Computed values

* cesium gold copper selenide (Cs2AuCuSe2) (C2/m, #12), (010) face, 8.1-Å-thick slab: r2SCAN+SOC (remark: doubtful: it includes the strain energy of another functional's geometry) E_surf 0.31 J m-2
* Fe2CoNi (R3m), (11-20) surface, 4.9 Å film: r2SCAN+rVV10 magnetic moment 2.17 μ_B/atom